{"compound": "monoclinic ZrO2", "system": "nitrogen dopant on an oxygen site adjacent to an yttrium dopant on a zirconium site, charge -1, spin 1/2, on the O site with 4 Zr at a mean 2.21 Å, about C1 symmetry, nucleus: N with 3 Zr at 2.17 to 2.25 Å and 1 Y at 2.46 Å, part of the defect and with the most spin", "method": "hybrid DFT (HSE06)", "remark": "this charge is never the stable one", "p-orbital spin population in the atom's PAW sphere [electrons]": 0.516}